Calculated properties

formula & case & method & remark & result \\
\hline
NiAl thermal ALD with alternating Ni(CH2CHCH2)2 and Al(CH3)3 pulses, Ni(CH2CHCH2)2 first, on Al-terminated NiAl(100) & doses: 10 Pa for 2 s then 100 Pa for 10 s, with 5 s purges & a mean-field microkinetic model on RPBE//rev-vdW-DF2 (worse than guessing on published processes) & this model missed its lab check; growth from the precursor alone may be false; the model has no sink for the precursor's carbon, so any that stays limits growth; no growth of NiAl, with solid C favoured; that may be false, as this functional puts deposition too far uphill; not yet steady & net growth per cycle (GPC) of Al at 200 °C 0.012 atoms/nm²; net growth per cycle (GPC) of Ni at 200 °C 0.00 atoms/nm² \\
thermal ALD of CuAl2 on Al-terminated θ-CuAl2(001) from [CuCl]3, then AlH(CH3)2 & doses: 10 Pa for 2 s then 100 Pa for 10 s, with 5 s purges & a mean-field microkinetic model on r2SCAN+rVV10//rev-vdW-DF2 (worse than guessing on published processes) & this model missed its lab check; growth may be false or begin too cold, as the functionals may put it too far downhill; growth from the precursor alone may be false; saturation is unsure, as dense layers rebuild the surface; unlimited, CVD-like growth from an endless supply of gas, off the film's composition, with solid C favoured; the amount may depend on the film's assumed reach; the co-reactant alone keeps depositing its own metal & net growth per cycle (GPC) of Al at 300 °C 1.9e+06 atoms/nm²; net growth per cycle (GPC) of Cu at 300 °C 67 atoms/nm²; net growth per cycle (GPC) of Al at 400 °C 4.8e+06 atoms/nm²; net growth per cycle (GPC) of Cu at 400 °C 68 atoms/nm² \\
thermal ALD recipe for Ni2Al3 on aluminum-terminated Ni2Al3(10-11) with NiCl2·TMEDA dosed before AlH(CH3)2 & doses: 10 Pa for 2 s then 100 Pa for 10 s, with 5 s purges, tmeda: tetramethylethylenediamine & a mean-field microkinetic model on rev-vdW-DF2 (worse than guessing on published processes) & this model missed its lab check; the precursor already loosens a ligand as it lands; the model has no sink for the precursor's carbon, so any that stays limits growth; the cycles deposit an excess of the co-reactant's metal, off the film's composition, with solid C favoured; the co-reactant alone keeps depositing its own metal & net growth per cycle (GPC) of Al at 300 °C 880000 atoms/nm²; net growth per cycle (GPC) of Ni at 300 °C 0.71 atoms/nm² \\